Calculated properties

formula & space group & system & theory & remark & CBM depth below vacuum [eV] \\
\hline
BaAlF5 & P212121 & (110) surface, ending in half a plane of F over F, from the bulk band edges & r2SCAN meta-GGA & - & 0.62 \\
BaSrNb$_4$O$_{12}$ & P4/mmm, no. 123 & (001) surface plane, half a plane of BaO$_2$ termination above Nb$_2$O$_4$, from the bulk band edges & r2SCAN meta-GGA & - & 3.62 \\
TiSn2O6 & P42/mnm & (100) surface, ending in 3 O over TiSn2, from the bulk band edges & HSE06 hybrid DFT & - & 5.38 \\
TbAl$_3$Cl$_{12}$ & P3$_1$12, no. 151 & (10$\bar{1}$2) surface plane, Cl termination above 2 Cl, from the bulk band edges & HSE06 hybrid DFT & 4f levels left out & 3.38 \\
palmierite-type Sr$_3$(PO$_4$)$_2$ & - & (01$\bar{1}$5) surface plane, O termination above 2 O, from the bulk band edges & HSE06 hybrid DFT & - & 0.43 \\
BiTe$_2$Br$_4$ & P$\bar{1}$, no. 2 & ($\bar{1}$11) surface plane, Br termination above Br and Br, from the bulk band edges & r2SCAN+rVV10 & - & 5.65 \\
SrAlB3O7 & Cmme & (010) surface, ending in SrO over B, from the bulk band edges & r2SCAN meta-GGA & - & -1.45 \\
ordered Ba₀.₅Ca₀.₅O₂ (1-10) surface & P-1, triclinic & O termination above BaCaO₂, from the bulk band edges & r2SCAN meta-GGA & - & 0.73 \\
BaCaCoN$_2$ & C2/m, no. 12 & (001) surface plane, Ba termination above N, from the bulk band edges & r2SCAN meta-GGA & The ionisation energy lies outside the usual range, so it may be wrong & 1.34 \\
TlDyTe$_2$ & R$\bar{3}$m, no. 166 & (01$\bar{1}$2) surface plane, Te termination above TlDy, from the bulk band edges & r2SCAN+rVV10 & 4f levels left out & 4.12 \\
Ca3NiMnO6 & R-3c & (11-20) surface, ending in 2 Ca over 2 O, from the bulk band edges & HSE06 hybrid DFT & - & 0.69 \\
HgCdTe$_2$ & R3m, no. 160 & (01$\bar{1}$8) surface plane, HgCdTe$_2$ termination above HgCdTe$_2$, from the bulk band edges & HSE06 hybrid DFT & - & 4.82 \\
TlBF$_4$ & Pnma, no. 62 & (100) surface plane, F (out of BF$_3$) termination above BF$_2$ (out of BF$_3$), TlF, TlF, BF$_3$, BF$_3$ and TlF, from the bulk band edges & r2SCAN meta-GGA & - & 2.78 \\
Ba3SrRu2O9 & C2/c & (010) surface, ending in half a plane of Ba2Sr2 over O, from the bulk band edges & r2SCAN meta-GGA & - & 1.50 \\
MgGeF$_6$ & R$\bar{3}$, no. 148 & (01$\bar{1}$2) surface plane, F termination above 2 F, from the bulk band edges & r2SCAN meta-GGA & - & 3.96 \\
In$_2$SiS$_3$ & P$\bar{1}$, no. 2 & (100) surface plane, In termination above S, from the bulk band edges & r2SCAN+rVV10 & - & 3.41 \\